First-principles data

When ordered Cd0.75Zn0.25S0.5Se0.5 [P3m1] is calculated with mBJ, the computed maximum bandgap in the neighbourhood of the Fermi energy is 2.105 eV and the computed ε(lowest unoccupied) − ε(highest occupied) is 2.105 eV.